Calculated properties

LiLu3O5 [P-1] was studied in DFT (r2SCAN), where its magnetic moment equals 0.00 μ_B/atom.
LuBO3 [P21] was studied in r2SCANh, where its magnetic moment equals 0.00 μ_B/atom.
Na3CaNi4O8 [C2/m] was studied in DFT (r2SCAN) (remark: the magnetic order is undecided), where its magnetic moment equals 0.31 μ_B/atom.
Within DFT (r2SCAN), Th(SO4)(TeO3) [P21/c] is found to have a magnetic moment of 0.00 μ_B/atom.
Within DFT (r2SCAN), BaSrAuBi [P4/nmm] is found to have a magnetic moment of 0.00 μ_B/atom.
Na2NiMn4Cl13 [P-1] was studied in r2SCAN+U (remark: the magnetic order is undecided), where its magnetic moment equals 0.85 μ_B/atom.
Na6Ni3O10 [C2/m] was studied in DFT (r2SCAN), where its magnetic moment equals 0.11 μ_B/atom.
Within DFT (r2SCAN), NpCo2Al [Fm-3m] is found to have a magnetic moment of 0.35 μ_B/atom.
Within DFT (r2SCAN), CoB2 [P6/mmm] is found to have a magnetic moment of 0.00 μ_B/atom.
Within DFT (r2SCAN), RbNaSiF6 [F-43m] is found to have a magnetic moment of 0.00 μ_B/atom.
Within DFT (PBE), Ba2Pt3Si5 [Ibam] is found to have a magnetic moment of 0.00 μ_B/atom.
Rb2MnVF6 [Fm-3m] was studied in DFT (PBE), where its magnetic moment equals 0.20 μ_B/atom.
SrMnN [P4/nmm] was studied in DFT (r2SCAN), where its magnetic moment equals 0.00 μ_B/atom.
Within DFT (r2SCAN), Hf4Co2In4Sn [P2/m] is found to have a magnetic moment of 0.00 μ_B/atom.
Within r2SCAN+rVV10, C3Cl6 [Cm] is found to have a magnetic moment of 0.00 μ_B/atom.
Li5Ni2F12 [R3] was studied in r2SCAN+U, where its magnetic moment equals 0.16 μ_B/atom.
CsBr2 [I4/mmm] was studied in r2SCAN+rVV10, where its magnetic moment equals 0.00 μ_B/atom.
Within DFT (PBE), BaNi2Si4 [I4/mmm] is found to have a magnetic moment of 0.00 μ_B/atom.
Y2Mg2N3Cl [R-3m] was studied in DFT (r2SCAN), where its magnetic moment equals 0.00 μ_B/atom.
Li2PdAl [F-43m] was studied in DFT (PBE), where its magnetic moment equals 0.00 μ_B/atom.
Within DFT (PBE), Li2CoSn [F-43m] is found to have a magnetic moment of 0.00 μ_B/atom.
Within r2SCAN+rVV10, Li3ZnInSi2 [I212121] is found to have a magnetic moment of 0.00 μ_B/atom.
Cu4ZnFeGe2S8 [Amm2] was studied in DFT (r2SCAN), where its magnetic moment equals 0.00 μ_B/atom.
ZrI3 [R32] was studied in r2SCAN+D4, where its magnetic moment equals 0.00 μ_B/atom.